Pd2AgCu (Fm-3m) was studied in PET-OMat-S (machine-learned potential), where its V/N equals 15.2 A^3/atom.
Within LDA, AuCu3-type ScIn3 (Pm-3m) is found to have an average DOS within approximately ±0.2 eV of the Fermi level of 0.485 states/eV per atom and a mean magnitude of the group velocity on the Fermi surface of 5.811 10⁵ m/s.